r²SCAN+rVV10 predicts that Fm-3m Al(111) on Fm-3m K2S(111) has a minimum interfacial distance of 3.47 Å and an interfacial dipole shift of 1.12 eV.
r²SCAN+rVV10 gives P6/mmm YSi2(10-10) on F-43m Li2AgSb(110) (remark: this method failed a lab check: work of separation) an interfacial work of separation of 0.925 J/m².
r²SCAN+rVV10 with HSE06 band edges predicts that Ti2AlC(0001) on YFeO3(110) (remark: this method failed a lab check: a barrier's change between two metals on one substrate) has a Φ_Bn of 0.950 eV and a Φ_Bp of 2.68 eV.
r²SCAN+rVV10 gives R-3m RbTmS2(0001) on R-3c Al2O3(0001) an interfacial work of separation of 0.487 J/m², a minimum interfacial distance of 2.53 Å and an interfacial dipole shift of -2.67 eV.